- Ag3Zn4 (space group No. 176): r2SCAN net magnetic moment 0.00 μB/atom
- MgS (space group P4mm): r2SCAN net magnetic moment 0.00 μB/atom
- W3TeSe5 (space group R3m): r2SCAN+rVV10 net magnetic moment 0.00 μB/atom
- NbGe2 (space group P6222): r2SCAN+rVV10 net magnetic moment 0.00 μB/atom
- KNbN2 (space group No. 92): r2SCAN net magnetic moment 0.00 μB/atom
- HfTiTc2 (space group Fm-3m): r2SCAN net magnetic moment 0.00 μB/atom
- Ba2CO4 (space group Pnma): r2SCAN net magnetic moment 0.00 μB/atom
- TaZnGa2 (space group No. 123): r2SCAN net magnetic moment 0.00 μB/atom
- Pb3O4 (space group P-421c): r2SCAN net magnetic moment 0.00 μB/atom
- CaMgAl2Si2N6 (space group No. 4): r2SCAN net magnetic moment 0.00 μB/atom
- MgSb2O6 (space group No. 162): r2SCAN+rVV10 net magnetic moment 0.00 μB/atom
- WSeS (space group No. 159): optB86b-vdW net magnetic moment 0.00 μB/atom
- TlSr4O5 (space group No. 87): r2SCAN net magnetic moment 0.00 μB/atom
- TiSeS (space group No. 11): r2SCAN+rVV10 net magnetic moment 0.00 μB/atom
- Ba3La13Bi12 (space group No. 146): r2SCAN+rVV10 net magnetic moment 0.30 μB/atom
- LiRu9 (space group No. 164): r2SCAN net magnetic moment 0.00 μB/atom
- AgAlSiS4 (space group No. 82): HSE06 net magnetic moment 0.00 μB/atom
- Ba2LaAlO5 (space group Fmmm): r2SCAN+rVV10 net magnetic moment 0.00 μB/atom
- BiIn2Te4 (space group I4/m): r2SCAN+rVV10 net magnetic moment 0.00 μB/atom
- RbBa3TaO6 (space group No. 167): r2SCAN0 net magnetic moment 0.00 μB/atom
- Si3O6S (space group P1): r2SCAN net magnetic moment 0.00 μB/atom
- Na2Si2O5 (space group No. 87): r2SCAN net magnetic moment 0.00 μB/atom
- Bi6Zr5Se16 (space group No. 12): rev-vdW-DF2 net magnetic moment 0.00 μB/atom
- ZnPSe2S (space group C2/m): HSE06 net magnetic moment 0.00 μB/atom